2H-aluminium nitride, molybdenum incorporated on the aluminum sublattice, charge +1, 2 unpaired electrons
functional: DFT-r2SCAN
radial distance R of the 3 nearest N atoms from Mo: 1.97 Å
Mo–N stretching force constant for the 3 nearest N neighbors: 13.7 eV/Å²
4th shortest Mo–N interatomic distance: 2.06 Å
k_stretch(Mo–N) for the 4th nearest N: 8.9 eV/Å²